Q: What does AM05 give for CMnN2 (P-6m2, No. 187)?
A: The maximum local spin moment is 4.298 μ_B.

Q: What does r²SCAN give for BaCuMg (P4/nmm, No. 129)?
A: The near-Fermi-level density of states (DOS, window half-width ≈ 0.2 eV) is 0.726 states/eV per atom, the Drude ħω_p (rms average over x, y and z) is 4.061 eV, the Drude ħω_p (ab-plane component) is 4.458 eV, the Drude plasma energy ħω_p along the c axis is 3.119 eV, the bulk resistivity × MFP, directional mean is 15.82 10⁻¹⁶ Ω m² and the in-plane ρλ product is 13.50 10⁻¹⁶ Ω m².